Crystal	Symmetry	Case	Functional	Remark	Defect formation energy [eV]
In8Mg3Ca3	No. 12	neutral Mg-site vacancy (next to 4 In and 4 Mg), 28-atom cell, from the pure elements	DFT-r2SCAN	-	0.78
Cd3ZnSTe3	Amm2	neutral Te-on-S antisite, 32-atom cell, from the pure elements	DFT (LDA)	doubtful: it includes the strain energy of another functional's geometry	-0.10
Mn2MgP2O8F2	No. 1	neutral Mn-site vacancy (site 2 of 2), 30-atom cell, from the pure elements	DFT (LDA)	doubtful: it includes the strain energy of another functional's geometry	6.12
AgF	No. 194	neutral F self-interstitial, 36-atom cell, F-rich	r²SCAN+D4	-	-0.61